1. cubic Ag3Sn2Si3P6 (I-43m): DFT (r2SCAN) square of the largest thickness-shear coupling factor k 0.0 %, largest effective e_31 of a substrate-clamped film 0.06 C/m2, largest energy harvesting figure of merit e_31,f²/ε 0 GPa
2. orthorhombic FeAs4 (C2221): DFT (r2SCAN) square of the largest thickness-shear coupling factor k 0.3 %, largest effective e_31 of a substrate-clamped film 0.36 C/m2, largest energy harvesting figure of merit e_31,f²/ε 0.45 GPa
3. ZnGaAsS (R3m): DFT (r2SCAN) square of the largest thickness-shear coupling factor k 0.2 %, largest effective e_31 of a substrate-clamped film 0.12 C/m2, largest energy harvesting figure of merit e_31,f²/ε 0.1 GPa
4. tetragonal ordered ZnSe0.5S0.5 (P-4m2): DFT (r2SCAN) square of the largest thickness-shear coupling factor k 0.1 %, largest effective e_31 of a substrate-clamped film 0.06 C/m2, largest energy harvesting figure of merit e_31,f²/ε 0 GPa
5. cubic ZrIrBi (F-43m): DFT (r2SCAN) square of the largest thickness-shear coupling factor k 1.6 %, largest effective e_31 of a substrate-clamped film 0.57 C/m2, largest energy harvesting figure of merit e_31,f²/ε 1.5 GPa
6. orthorhombic YNbRh2Sb2 (Pmn21): DFT (r2SCAN) square of the largest thickness-shear coupling factor k 0.4 %, largest effective e_31 of a substrate-clamped film 0.27 C/m2, largest energy harvesting figure of merit e_31,f²/ε 0.36 GPa
7. CaAl12O19 (P63mc): DFT (r2SCAN) square of the largest thickness-shear coupling factor k 1.4 %, largest effective e_31 of a substrate-clamped film 0.59 C/m2, largest energy harvesting figure of merit e_31,f²/ε 2.5 GPa
8. CrSnMoO6 (P42nm): r²SCAN+U and HSE06 square of the largest thickness-shear coupling factor k 0.2 %, largest effective e_31 of a substrate-clamped film 0.29 C/m2, largest energy harvesting figure of merit e_31,f²/ε 0.48 GPa
9. orthorhombic Ba2BiInS5 (Cmc21): r²SCAN+rVV10 and r²SCAN square of the largest thickness-shear coupling factor k 1.8 %, largest effective e_31 of a substrate-clamped film 0.41 C/m2, largest energy harvesting figure of merit e_31,f²/ε 1.2 GPa
10. orthorhombic Zn(OH)2 (P212121): DFT (r2SCAN) square of the largest thickness-shear coupling factor k 0.4 %, largest effective e_31 of a substrate-clamped film 0.11 C/m2, largest energy harvesting figure of merit e_31,f²/ε 0.26 GPa
11. hexagonal Tb3CuSnS7 (P63): DFT (r2SCAN) square of the largest thickness-shear coupling factor k 7.2 %, largest effective e_31 of a substrate-clamped film 0.68 C/m2, largest energy harvesting figure of merit e_31,f²/ε 3.3 GPa
12. Ag2MgSiSe3S (Cm): DFT (r2SCAN) square of the largest thickness-shear coupling factor k 4.1 %, largest effective e_31 of a substrate-clamped film 0.31 C/m2, largest energy harvesting figure of merit e_31,f²/ε 1.3 GPa
13. β-HgB4O7: DFT (r2SCAN) square of the largest thickness-shear coupling factor k 6.8 %, largest effective e_31 of a substrate-clamped film 1.16 C/m2, largest energy harvesting figure of merit e_31,f²/ε 11.8 GPa
14. K2S2 (P-62m): r²SCAN+rVV10 and r²SCAN square of the largest thickness-shear coupling factor k 0.6 %, largest effective e_31 of a substrate-clamped film 0.07 C/m2, largest energy harvesting figure of merit e_31,f²/ε 0.12 GPa
15. HgCdTe2 (Cm): r²SCAN+rVV10 and r²SCAN square of the largest thickness-shear coupling factor k 0.3 %, largest effective e_31 of a substrate-clamped film 0.11 C/m2, largest energy harvesting figure of merit e_31,f²/ε 0.1 GPa
16. tetragonal CuMg2GaS4 (I-42m): DFT (r2SCAN) square of the largest thickness-shear coupling factor k 3.1 %, largest effective e_31 of a substrate-clamped film 0.28 C/m2, largest energy harvesting figure of merit e_31,f²/ε 1.2 GPa
17. triclinic MgGa2Te2Se2 (P1): r²SCAN+rVV10 and r²SCAN square of the largest thickness-shear coupling factor k 0.9 %, largest effective e_31 of a substrate-clamped film 0.14 C/m2, largest energy harvesting figure of merit e_31,f²/ε 0.22 GPa
18. trigonal BaGaGeH (P3m1): DFT (r2SCAN) square of the largest thickness-shear coupling factor k 0.9 %, largest effective e_31 of a substrate-clamped film 0.50 C/m2, largest energy harvesting figure of merit e_31,f²/ε 1.5 GPa
19. monoclinic Zn2(BO3)(OH) (P21): DFT (r2SCAN) square of the largest thickness-shear coupling factor k 3.4 %, largest effective e_31 of a substrate-clamped film 0.48 C/m2, largest energy harvesting figure of merit e_31,f²/ε 4.6 GPa
20. tetragonal Zr2NiRuSb2 (I-42d): DFT (r2SCAN) square of the largest thickness-shear coupling factor k 0.9 %, largest effective e_31 of a substrate-clamped film 0.46 C/m2, largest energy harvesting figure of merit e_31,f²/ε 0.92 GPa
21. GaAlSb2 (P-4m2): r²SCAN+rVV10 and r²SCAN square of the largest thickness-shear coupling factor k 0.5 %, largest effective e_31 of a substrate-clamped film 0.15 C/m2, largest energy harvesting figure of merit e_31,f²/ε 0.2 GPa
22. cubic Cd4Be3Si3O12Te (P-43n): DFT (r2SCAN) square of the largest thickness-shear coupling factor k 1.1 %, largest effective e_31 of a substrate-clamped film 0.23 C/m2, largest energy harvesting figure of merit e_31,f²/ε 0.71 GPa
23. ScTaIr2Sb2 (Pmn21): DFT (r2SCAN) square of the largest thickness-shear coupling factor k 0.7 %, largest effective e_31 of a substrate-clamped film 0.37 C/m2, largest energy harvesting figure of merit e_31,f²/ε 0.71 GPa
24. monoclinic ordered Mg0.5Cd0.5O (Cm): DFT (r2SCAN) square of the largest thickness-shear coupling factor k 17.2 %, largest effective e_31 of a substrate-clamped film 1.00 C/m2, largest energy harvesting figure of merit e_31,f²/ε 13.1 GPa